{"formula": "Li4ZnN2 (11-20) surface", "sg": "R-3m", "case": "thickness t = 7.2 Å", "xc": "PBEsol", "computed bandgap [eV]": 1.37}
{"formula": "Ca6GaAl", "case": "(100) film, about 13 Å thick ({110} on the underlying tetragonal axes), with Zn for the outermost Al", "xc": "r²SCAN", "computed bandgap [eV]": 0.00}
{"formula": "NbPt2", "sg": "Immm", "case": "(100) surface, 5.6 Å film", "xc": "r²SCAN", "computed bandgap [eV]": 0.00}
{"formula": "Ga4Al2As5P", "sg": "C222", "xc": "r²SCAN", "computed bandgap [eV]": 1.60}
{"formula": "Li3AlGa2O6", "sg": "Cm", "xc": "GW (G₀W₀@HSE06)", "computed bandgap [eV]": 4.05}
{"formula": "ordered Zr0.5Ti0.5SeTe", "sg": "Pm", "case": "2D form, 2-layer stack", "xc": "rVV10", "computed bandgap [eV]": 0.00}
{"formula": "Gd2S3-type Sc2O3 (100) surface", "case": "thickness t = 5.6 Å", "observed": "bulk Sc2O3 (Ia-3): band gap = 5.9 eV (single crystal)", "xc": "LDA", "computed bandgap [eV]": 3.39}
{"formula": "CaInF6", "case": "(001)-cut slab, thickness ≈ 13 Å, Cl substituted for the outermost F", "xc": "SG4", "computed bandgap [eV]": 0.00}